Calculated properties

Task: estimate the r2SCAN+rVV10 result for monoclinic BrCl₂Gd (space group Cm, monoclinic).
Answer: largest atomic moment 6.95 μB, magnetisation 0.00 T and lead of parallel spins over the best other order -2 meV per magnetic atom

Task: estimate the r2SCAN meta-GGA result for ScInO3 (space group R3c).
Answer: net magnetic moment 0.00 μB per atom